Computed values

| Crystal | Case | Theory | Remark | Result |
|---|---|---|---|---|
| a-SiOₓ (x = 1.75, Si40O70 model) | one He atom, at one cell's bottleneck, in a ring of 8 Si and 8 O atoms, centred 2.39 Å from the nearest atom of the undisturbed glass, closest contact He to O 2.48 Å | transition-state theory on r2SCAN+rVV10 | not checked against measurements; the glass is a bond-switching model; uncertain by an order of magnitude or more; a real film may be far more permeable | log10 P at 25 °C for that cell (dilute-gas permeability P in mol/(m·s·Pa)) -14.4; log10 P at 200 °C for that cell (dilute-gas permeability P in mol/(m·s·Pa)) -13.8; log10 P at 400 °C for that cell (dilute-gas permeability P in mol/(m·s·Pa)) -13.5; log10 P at 900 °C for that cell (dilute-gas permeability P in mol/(m·s·Pa)) -13.1 |
| amorphous TiSi2O6 network | one Cl2 molecule, at one cell's bottleneck, in a ring of 1 Ti, 5 Si and 6 O atoms, centred 1.86 Å from the nearest atom of the undisturbed glass, closest contact Cl to O 2.69 Å | transition-state theory on r2SCAN+rVV10 | not checked against measurements; a learned potential made the glass; for the intact gas, which may also react with the glass; uncertain by an order of magnitude or more; a real film may be far more permeable | log10 P at 200 °C for that cell (dilute-gas permeability P in mol/(m·s·Pa)) -37.6; log10 P at 400 °C for that cell (dilute-gas permeability P in mol/(m·s·Pa)) -31.2; log10 P at 900 °C for that cell (dilute-gas permeability P in mol/(m·s·Pa)) -24.6 |
| amorphous LaAlO3 network | one Kr atom, at one cell's bottleneck, in a ring of 1 Al, 4 La and 5 O atoms, centred 1.32 Å from the nearest atom of the undisturbed glass, closest contact Kr to O 2.73 Å | transition-state theory on r2SCAN+rVV10 | not checked against measurements; a learned potential made the glass; bonds of the glass change; a lower path may be missing; uncertain by an order of magnitude or more; a real film may be far more permeable | log10 P at 25 °C for that cell (dilute-gas permeability P in mol/(m·s·Pa)) -95.3; log10 P at 200 °C for that cell (dilute-gas permeability P in mol/(m·s·Pa)) -65.3; log10 P at 400 °C for that cell (dilute-gas permeability P in mol/(m·s·Pa)) -50.1 |
| amorphous As2Se3 network | one N2 molecule, at the migration bottleneck of one glass model, centred 2.44 Å from the nearest atom before gas insertion, tightest contact 2.86 Å from guest N to host Se | transition-state theory on r2SCAN+rVV10 | not checked against measurements; a learned potential made the glass; the top is approximate, as no saddle converged; uncertain by an order of magnitude or more; a real film may be far more permeable | log10 P at 25 °C for that cell (dilute-gas permeability P in mol/(m·s·Pa)) -26.6; log10 P at 200 °C for that cell (dilute-gas permeability P in mol/(m·s·Pa)) -22.2; log10 P at 400 °C for that cell (dilute-gas permeability P in mol/(m·s·Pa)) -20.0 |
| amorphous MgAl2O4 network | one Ne atom | transition-state theory on PBE0-D3(BJ) on r2SCAN+rVV10 geometries | not checked against measurements; a learned potential made the glass; uncertain by an order of magnitude or more; a real film may be far more permeable | log10 P (P in mol m⁻¹ s⁻¹ Pa⁻¹, dilute gas, 25 °C, median of 5 cells) -57.9; log10 P (P in mol m⁻¹ s⁻¹ Pa⁻¹, dilute gas, 200 °C, median of 5 cells) -41.7; log10 P (P in mol m⁻¹ s⁻¹ Pa⁻¹, dilute gas, 400 °C, median of 5 cells) -33.6 |
| normal-density amorphous SiO2 generated by bond switching | one HCl molecule, at one cell's bottleneck, in a ring of 7 Si and 7 O atoms, centred 2.36 Å from the nearest atom of the undisturbed glass, closest contact H to O 1.47 Å | transition-state theory on r2SCAN+rVV10 | not checked against measurements; the glass is a bond-switching model; may hold only below about 10^5 Pa; uncertain by an order of magnitude or more; a real film may be far more permeable | log10 P at 25 °C for that cell (dilute-gas permeability P in mol/(m·s·Pa)) -33.0 |